When iridium (111) surface, bare before adsorption, with 11.8 × 10¹⁴ H atoms/cm² adsorbed (lateral cell area of 0.76 nm²) is calculated with r2SCAN+rVV10, the ⟨q_Bader⟩ after modification, surface Ir coordinated by 1 added H is 0.05 e and the average length of the unbroken Ir–Ir back bonds after surface modification, for surface Ir atoms with 1 added H attached is 2.710 Å.